Simulation summary

When amorphous Sn43Ga36Si21 oxide is calculated with r2SCAN meta-GGA (remark: a learned potential made the glass), the dielectric constant κ (static) is 11.099.